Calculated properties

crystal & symmetry & case & functional & distance between the Si-C neighbours that the load stretches most (at 22% biaxial strain) [Å] & distance between the Si-C neighbours that the load stretches most (at 24% biaxial strain) [Å] & distance between the Si-C neighbours that the load stretches most (at 26% biaxial strain) [Å] \\
\hline
hexagonal SiC & No. 186 & 4H polytype, (0001) biaxial tension, equal in-plane strains, zero stress normal to the plane & r2SCAN meta-GGA & 2.249 & 2.284 & 2.318 \\